According to r2SCAN meta-GGA, a neutral C-on-Cu antisite in Cu2PtC6N8H6 in P-3m1 (69-atom cell, from the pure elements) (remark: doubtful: it includes the strain energy of another functional's geometry) has a formation energy of 8.53 eV.
At the MACE-MPA-0 (machine-learned potential) level, the neutral point defect V(S) (site 6 of 7) in ordered Mg0.125Zn0.875S0.875Te0.125 in P1 (32-atom simulation cell, with respect to the elemental phases) shows a formation energy of 3.70 eV.
At the SG4 level, the neutral point defect Bi(Sb) in Bi2S3Sb2 in R-3m (28-atom simulation cell, with respect to the elemental phases) (remark: doubtful: it includes the strain energy of another functional's geometry) shows a formation energy of -0.04 eV.
At the DFT (PBEsol) level, the neutral point defect Cu(i) in InLaPo2 in Amm2 (24-atom simulation cell, with respect to the elemental phases) shows a formation energy of 0.96 eV.
At the rMS-RPBEl level, a neutral C vacancy (next to 1 Nb, 4 Ta and 1 Ti) in TiTa2NbC4 in P4/mmm (32-atom cell, from the pure elements) (remark: doubtful: it includes the strain energy of another functional's geometry) shows a formation energy of 0.68 eV.
At the SevenNet-0+D3(BJ) (machine-learned potential) level, a neutral Bi-on-Sr antisite in Sr2Bi2O5 in P21/c (36-atom cell, from the pure elements) shows a formation energy of 4.02 eV.
At the DFT (PBEsol) level, a neutral B interstitial in IrRh in P4/mmm (32-atom cell, Ir-rich) shows a formation energy of 0.32 eV.
At the MS-B86bl level, the neutral point defect Au(La) (14-fold site) in AuLa5Pd2 in I4/mcm (32-atom simulation cell, with respect to the elemental phases) (remark: doubtful: it includes the strain energy of another functional's geometry) shows a formation energy of -0.92 eV.
According to PET-OMat-S (machine-learned potential), the neutral point defect Ga(Ni) in Ga5NiU in P4/mmm (28-atom simulation cell, with respect to the elemental phases) (remark: not the ground state) has a formation energy of 1.71 eV.
At the DFT (PBEsol) level, the neutral point defect N(C) in CCrN3Ti3 in R3m (32-atom simulation cell, with respect to the elemental phases) shows a formation energy of -1.95 eV.
According to r2SCAN meta-GGA, the neutral point defect Ag(i) in AgCu3P4Sr2 in P-4m2 (30-atom simulation cell, with respect to the elemental phases) has a formation energy of 2.07 eV.
At the DFT (PBEsol) level, the neutral point defect Pd(Ag) (6-fold site) in Ag7Ba3Pd2 in C2/m (36-atom simulation cell, with respect to the elemental phases) shows a formation energy of -0.66 eV.
At the r2SCAN+rVV10 level, the neutral point defect V(Sc) (site 1 of 5) in ordered Sc0.875Al0.125N in P2/m (32-atom simulation cell, with respect to the elemental phases) (remark: doubtful: it includes the strain energy of another functional's geometry) shows a formation energy of 10.18 eV.
According to r2SCAN+rVV10, a neutral Si-on-Sn antisite in SnSi3 in Cm (40-atom cell, Sn-rich) has a formation energy of -0.64 eV.
At the HSE06 hybrid DFT level, the neutral point defect V(Y) (next to 12 Mg and 4 Y) in CaMg8Y3 in P3m1 (36-atom simulation cell, with respect to the elemental phases) (remark: doubtful: it includes the strain energy of another functional's geometry) shows a formation energy of 2.04 eV.
According to DFT (PBEsol), the neutral point defect V(Mn) (site 1 of 2) in Mn3Si in Pmmn (in the manganese-rich limit, using a cell of 32 atoms) (remark: doubtful) has a formation energy of 2.07 eV.